Computed values

Task: estimate the r²SCAN+rVV10 result for TiNiPd2 in P4/mmm (at 9 GPa).
Answer: cell volume per atom 13.0 A^3/atom

Task: estimate the PET-OMat-S (machine-learned potential) result for ZnN₆ in C2, no. 5 (-0.8% biaxial strain in the (001) plane).
Answer: cell volume per atom 15.3 A^3/atom